anatase-type stannic oxide / r²SCAN / dn_avg/dP -5.11 10⁻³ per GPa / largest stress-optical coefficient 9.57 per TPa / max. AOFM for longitudinal acoustic waves 3.78 10⁻¹⁵ s³/kg / highest value of the Brillouin figure n⁷p²/(ρv) 119.1 10⁻⁹ m² s/kg
N6ZnZr4(10-1) slab [C2/m] / GGA-PBEsol / surface energy 1.34 J/m2